crystal  symmetry  system  theory  theoretical electronic band gap [eV]  experiment
TiSe$_3$  No. 11  -  r2SCAN+D3(BJ)  0.2  -
Mg$_3$TiRh$_4$  No. 166  (11$\bar{2}$0) surface, 8.7 Å slab  hybrid DFT (HSE06)  0.0  -
CsKNaP  No. 164  (10$\bar{1}$0) surface, 9.0 Å slab  DFT (LDA)  0.2  -
Sc$_3$Ga$_4$Ge$_2$  No. 189  (10$\bar{1}$0) surface, 5.9 Å slab  HSE12  0.0  -
Ta$_7$Nb$_5$Cr$_4$  No. 215  -  DFT (r2SCAN)  0.0  -
MgTl$_2$Cl$_4$  No. 12  -  hybrid DFT (HSE06)  4.3  -
BaTiS$_4$  No. 15  (001) surface, 11.1 Å slab  hybrid DFT (HSE06)  2.1  -
HgGa4As4S  R3m  -  HSEsol  1.0  -
GdCuS$_2$  No. 14  (100) surface, 12.5 Å slab  HSE12s  1.8  -
Ca$_4$RhAu$_3$  No. 166  (10$\bar{1}$0) surface, 5.7 Å slab  hybrid DFT (HSE06)  0.0  -
TaVCuPtPd$_{12}$  No. 71  -  BEEF-vdW  0.0  -
W6Ni7  R-3m  -  DFT (PBEsol)  0.0  -
ilmenite-type ZnTiO$_3$  -  -  hybrid DFT (HSE06)  4.8  band gap = 3.1 eV
Cu$_2$PSe$_4$  No. 121  (101) surface, 9.7 Å slab  r2SCAN+SOC  0.0  -
MoNi5  P-62m  (10-10) surface, 7.5 Å film  r2SCAN+rVV10  0.0  -
Pb3Sn2S4Se  I4mm  (100) surface, 4.2 Å film  optB88-vdW  1.4  -
CaMgSb$_2$  No. 59  (100) surface, 6.5 Å slab  hybrid DFT (HSE06)  0.0  -
Si$_2$Ge  No. 96  -  DD-RSH-CAM  1.3  -
Ba$_4$Ag$_2$N  No. 11  (010) surface, 3.8 Å slab  hybrid DFT (HSE06)  0.0  -
AgGeSeS$_2$  No. 12  -  DFT (r2SCAN)  0.0  -
TaGa$_2$Al  -  (100) surface slab, ~11 Å thick ({110} of the parent tetragonal lattice), outermost Al replaced by Sn  HISS  0.0  -
NiB  No. 141  (110) surface, 6.2 Å slab  HSEsol  0.0  bulk NiB (Cmcm): band gap = 0 eV (metallic, no gap)
CsRbNa$_4$As$_2$  No. 25  -  hybrid DFT (HSE06)  0.6  -
Tl2PtCl6  Fm-3m  -  DFT (PBEsol)  1.5  -